Simulation summary

Ir(CH2CHCHCH2)Cp adsorbed on Ir(211) precovered with 5.5 H per nm², in-plane cell area 1.82 nm²
functional: r2SCAN+rVV10//rev-vdW-DF2
remark: the same calculation in rev-vdW-DF2 missed its lab check on clean surfaces
formation energy (against Ir(CH2CHCHCH2)Cp(g)): -3.86 eV
ΔE_ads relative to the clean surface (positive = weaker adsorption): 1.25 eV

interstitial H close to the interfaces between SiO2 and both polar basal faces of 4H-SiC (model 3), 4.7 Å into the 4H-SiC from interface 2, the C face, (000-1), of 4H-SiC against SiO2, bonded to 1 C at charge +1, bonded to 3 Si at charge -1, Fermi level at the VBM of 4H-SiC, against H2 molecules
functional: r2SCAN meta-GGA
remark: one site in one model; not checked against measurements
formation energy of the +1 charge state: 1.06 eV
formation energy of the 0 charge state: 2.98 eV
formation energy of the -1 charge state: 3.91 eV

NH2NH adsorbed on CO-precovered Mo(110) with 7.1 CO per nm², in-plane cell area 1.12 nm²
functional: optB88-vdW//rev-vdW-DF2
remark: the same calculation in rev-vdW-DF2 missed its lab check on clean surfaces
formation energy referenced to gas-phase NH3 and H2: -0.67 eV
ΔE_ads relative to the clean surface (positive = weaker adsorption): -0.27 eV

SiH2Cl adsorbate on Si-terminated NbSi2(10-12) bearing 9.1 Cl atoms nm⁻², in-plane cell area 1.53 nm²
functional: optB88-vdW//rev-vdW-DF2
remark: the same calculation in rev-vdW-DF2 missed its lab check on clean surfaces; the surface itself rearranges; the layer rearranges into a higher form than its reference, and a lower one may exist; an adsorbed state may be short-lived; the layer has a lower arrangement that the search missed; the search may have missed a lower arrangement of the layer; may include a further rebuilding of the surface
E_form (ref. SiH4(g), HCl(g), H2(g)): -0.80 eV
ΔE_ads relative to the clean surface (positive = weaker adsorption): 0.80 eV